DFT results

Compound  Case  Functional  Result
planar layered-hexagonal GaN, constrained flat  in-plane cell vectors of the wurtzite phase's (0001) plane scaled by +3% biaxial strain  r2SCAN+rVV10  volume per cation site 22.14 Å³; c/a ratio 1.459; mean in-plane stress (positive if tensile) -3.8 GPa
Sr-doped polar orthorhombic ZrO2 (Pca2₁) with Sr on 3.12% of cation sites and charge-compensating vacancies on 1.56% of O sites  polar-phase (001) in-plane lattice, ε∥ = -2%, this phase in its lowest-energy epitaxial orientation, single quasirandom Zr31SrO63 supercell  r2SCAN+rVV10  volume per cation site 34.06 Å³; mean in-plane stress (positive if tensile) -1.0 GPa
wurtzite AlN alloyed with Zn and Ta at 8.33% and 4.17% of the cation sites, respectively  stress-free, single Al42Zn4Ta2N48 special quasirandom structure, collective polarization reversal through the hexagonal-BN-like intermediate  r2SCAN+rVV10  volume per cation site (at the transition state) 20.10 Å³; c/a ratio (at the transition state) 1.292; computed band gap (at the transition state) 2.10 eV
tetragonal (P42/nmc) phase of ZrO2 doped with Ca on 3.12% of cation sites, with 1.56% of the O sites vacant for charge compensation  polar-phase (111) in-plane lattice, ε∥ = 0%, this phase in its lowest-energy epitaxial orientation, single quasirandom Zr31CaO63 supercell  r2SCAN+rVV10  volume per cation site 33.76 Å³; mean in-plane stress (positive if tensile) 1.0 GPa